First-principles data

diamond-cubic Ge (Fd-3m), interstitial C, at the measured lattice, charge +1, spin 1/2, about C2v symmetry, nucleus: Ge with 1 C at 1.95 Å and 3 Ge at 2.43 to 2.55 Å, 1.95 Å from the atom with the most spin, mean of 2 alike by DD-PBE0 on HSE06 geometries (remark: the isotropic part lacks core polarization) → ⁷³Ge Fermi contact hyperfine interaction 6.86 MHz, ⁷³Ge axial hyperfine parameter b (defined by A∥ = a + 2b) 0.41 MHz
rutile GeO2 (P42/mnm), Ga on Ge's site next to a vacancy of O, charge 0, spin 1/2, about Cs symmetry, nucleus: Ge with 5 O at 1.86 to 1.93 Å, with the most spin by r2SCAN on HSE06 geometries (remark: this charge is never the stable one; the isotropic part lacks core polarization) → ⁷³Ge Fermi contact hyperfine interaction -419 MHz, ⁷³Ge axial hyperfine parameter b (defined by A∥ = a + 2b) -11.4 MHz